tetragonal CuInSnSe4 [I-4], interstitial Ga (Ga(i)) by a hydrogen-like model (on r²SCAN's band mass) (remark: a hydrogen-like estimate) -> depth of the donor charge transition level from the CBM 0.01 eV
Zn2SiO4-IV, interstitial Cu (Cu(i)) by a hydrogen-like model (on r²SCAN's band mass) (remark: a hydrogen-like estimate) -> depth of the donor charge transition level from the CBM 0.08 eV
monoclinic Bi2Mo3O12 [P2_1/c], interstitial N (N(i)) by r²SCAN, against HSE06's band edges -> depth of the donor charge transition level from the CBM 1.83 eV, acceptor level above the VBM 2.29 eV, deepest defect transition level, from the nearer of the VBM and CBM 1.83 eV
orthorhombic Sn3GeO8 [Immm], interstitial Au (Au(i)) by a hydrogen-like model (on r²SCAN's band mass) (remark: a hydrogen-like estimate) -> depth of the donor charge transition level from the CBM 0.02 eV
hexagonal Na3Ca3AlP4 [P6_3mc], Mg replacing Al (Mg(Al)) by r²SCAN, against HSE06's band edges -> depth of the donor charge transition level from the CBM 1.90 eV
monoclinic Ag2HgGeTe2S2 [C2], interstitial Li (Li(i)) by a hydrogen-like model (on r²SCAN+rVV10's band mass) (remark: a hydrogen-like estimate) -> depth of the donor charge transition level from the CBM 0.01 eV, deepest defect transition level, from the nearer of the VBM and CBM 0.01 eV
BiTaO4 [P-1], interstitial Cl by r²SCAN, against HSE06's band edges -> depth of the donor charge transition level from the CBM 2.94 eV, acceptor level above the VBM 1.24 eV, deepest defect transition level, from the nearer of the VBM and CBM 1.24 eV
wurtz-stannite Ag2CdSiS4, interstitial Al (Al(i)) by a hydrogen-like model (on r²SCAN's band mass) (remark: a hydrogen-like estimate) -> depth of the donor charge transition level from the CBM 0.04 eV
Li2TaNbO6 [R3], Zr on Ta's site by r²SCAN, against HSE06's band edges -> depth of the donor charge transition level from the CBM 4.08 eV, acceptor level above the VBM 1.02 eV, deepest defect transition level, from the nearer of the VBM and CBM 1.02 eV, defect luminescence band maximum 2.76 eV, classical barrier for nonradiative carrier capture 1.41 eV
tetragonal MgCd2ZnSe4 [I-4], In replacing Mg (In(Mg)) by a hydrogen-like model (on r²SCAN+rVV10's band mass) (remark: a hydrogen-like estimate) -> depth of the donor charge transition level from the CBM 0.03 eV, deepest defect transition level, from the nearer of the VBM and CBM 0.03 eV
TeSeO4 [Ima2], Sb on Se's site by r²SCAN, against HSE06's band edges -> depth of the donor charge transition level from the CBM 3.08 eV, acceptor level above the VBM 1.11 eV, deepest defect transition level, from the nearer of the VBM and CBM 1.11 eV
tetragonal CuHg2AlS4 [I-4], interstitial Li (Li(i)) by a hydrogen-like model (on r²SCAN's band mass) (remark: a hydrogen-like estimate) -> depth of the donor charge transition level from the CBM 0.01 eV, deepest defect transition level, from the nearer of the VBM and CBM 0.01 eV
orthorhombic InS [Pnnm], Cr replacing In (Cr(In)) by r²SCAN, against HSE06's band edges -> depth of the donor charge transition level from the CBM 1.78 eV, acceptor level above the VBM 1.31 eV, deepest defect transition level, from the nearer of the VBM and CBM 0.89 eV
X2 phase Y2SiO5, Fe replacing Si (Fe(Si)) by r²SCAN, against HSE06's band edges -> depth of the donor charge transition level from the CBM 4.91 eV, acceptor level above the VBM 2.40 eV, deepest defect transition level, from the nearer of the VBM and CBM 2.40 eV, defect luminescence band maximum 2.80 eV, classical barrier for nonradiative carrier capture 1.50 eV
Er2MgS4 [Fd-3m], interstitial H by r²SCAN+rVV10, against HSE06's band edges (remark: 4f levels left out) -> depth of the donor charge transition level from the CBM 0.84 eV, acceptor level above the VBM 1.96 eV, deepest defect transition level, from the nearer of the VBM and CBM 0.84 eV
rhombohedral BiSb3Te6 [R-3m], interstitial Cu (Cu(i)) by a hydrogen-like model (on r²SCAN+rVV10's band mass) (remark: a hydrogen-like estimate) -> depth of the donor charge transition level from the CBM 0.00 eV, deepest defect transition level, from the nearer of the VBM and CBM 0.00 eV
orthorhombic SiO2 [Ibam], vanadium replacing Si by r²SCAN, against HSE06's band edges -> depth of the donor charge transition level from the CBM 4.40 eV, acceptor level above the VBM 5.28 eV, deepest defect transition level, from the nearer of the VBM and CBM 3.22 eV, defect luminescence band maximum 3.30 eV, classical barrier for nonradiative carrier capture 2.46 eV
dolomite-type SrSn(BO3)2, interstitial Ga (Ga(i)) by r²SCAN, against HSE06's band edges -> depth of the donor charge transition level from the CBM 2.14 eV, acceptor level above the VBM 4.36 eV, deepest defect transition level, from the nearer of the VBM and CBM 2.44 eV
IrN2 [P21/c], interstitial Cu by a hydrogen-like model (on r²SCAN's band mass) (remark: a hydrogen-like estimate) -> depth of the donor charge transition level from the CBM 0.07 eV, deepest defect transition level, from the nearer of the VBM and CBM 0.07 eV
Ag3InGa2Se6 [I-4], interstitial F by r²SCAN+rVV10, against HSE06's band edges -> depth of the donor charge transition level from the CBM 1.13 eV, acceptor level above the VBM 0.14 eV, deepest defect transition level, from the nearer of the VBM and CBM 0.14 eV
Li2CdCl4 [Imma], interstitial H by r²SCAN, against HSE06's band edges -> depth of the donor charge transition level from the CBM 1.49 eV, deepest defect transition level, from the nearer of the VBM and CBM 1.49 eV, acceptor level above the VBM 3.65 eV, defect formation energy of interstitial hydrogen in the +1 charge state for E_F at the top of the valence band -1.13 eV
triclinic As16S17 [P1], Hf replacing As (Hf(As)) by r²SCAN+rVV10, against HSE06's band edges -> depth of the donor charge transition level from the CBM 1.61 eV, acceptor level above the VBM 1.29 eV, deepest defect transition level, from the nearer of the VBM and CBM 1.24 eV, defect luminescence band maximum 0.89 eV, classical barrier for nonradiative carrier capture 0.51 eV
tetragonal Be2SnSiAs4 [I-4], Bi replacing Sn (Bi(Sn)) by r²SCAN, against HSE06's band edges -> depth of the donor charge transition level from the CBM 0.68 eV, acceptor level above the VBM 1.07 eV, deepest defect transition level, from the nearer of the VBM and CBM 0.64 eV
rhombohedral Ga7Te10 [R32], interstitial P (P(i)) by r²SCAN+rVV10, against HSE06's band edges -> depth of the donor charge transition level from the CBM 0.95 eV, acceptor level above the VBM 0.64 eV, deepest defect transition level, from the nearer of the VBM and CBM 0.64 eV
rhombohedral In3GaO6 [R-3], Sn replacing In (Sn(In)) by a hydrogen-like model (on r²SCAN's band mass) (remark: a hydrogen-like estimate) -> depth of the donor charge transition level from the CBM 0.02 eV, deepest defect transition level, from the nearer of the VBM and CBM 0.02 eV
monoclinic NdIO5 [C2/c], Cl replacing O (Cl(O)) by r²SCAN, against HSE06's band edges (remark: 4f levels left out) -> depth of the donor charge transition level from the CBM 1.19 eV, acceptor level above the VBM 1.87 eV, deepest defect transition level, from the nearer of the VBM and CBM 1.19 eV
tetragonal MgZrN2 [I4_1/amd], vacant N site (Va(N)) by a hydrogen-like model (on r²SCAN's band mass) (remark: a hydrogen-like estimate) -> depth of the donor charge transition level from the CBM 0.00 eV
wurtzite-stannite Cu2HgGeS4, interstitial H (H(i)) by a hydrogen-like model (on r²SCAN's band mass) (remark: a hydrogen-like estimate) -> depth of the donor charge transition level from the CBM 0.01 eV, deepest defect transition level, from the nearer of the VBM and CBM 0.01 eV
MgAl2GeN4 [I-42m], interstitial S by r²SCAN, against HSE06's band edges -> depth of the donor charge transition level from the CBM 1.97 eV, acceptor level above the VBM 3.95 eV, deepest defect transition level, from the nearer of the VBM and CBM 1.97 eV
monoclinic Ga4TiO8 [C2/m], interstitial Cl (Cl(i)) by r²SCAN, against HSE06's band edges -> depth of the donor charge transition level from the CBM 1.91 eV, deepest defect transition level, from the nearer of the VBM and CBM 1.91 eV, acceptor level above the VBM 2.35 eV
trigonal Ca2MgO3 [P-3m1], interstitial Zn (Zn(i)) by r²SCAN, against HSE06's band edges -> depth of the donor charge transition level from the CBM 0.48 eV, deepest defect transition level, from the nearer of the VBM and CBM 1.49 eV
monoclinic LaP7 [P2_1/c], Zn replacing P (Zn(P)) by r²SCAN, against HSE06's band edges -> depth of the donor charge transition level from the CBM 0.72 eV, acceptor level above the VBM 0.72 eV, deepest defect transition level, from the nearer of the VBM and CBM 0.72 eV